DFT results

β-Ga₂O₃, interstitial C, defect charge of +4; HSE06 (remark: rough, as a distortion around the defect is nearly unstable); radial force constant of the shortest C–O pair 47.4 eV/Å²; bond-stretching force constant between carbon and each of its 2nd to 3rd closest oxygen atoms 30.1 eV/Å²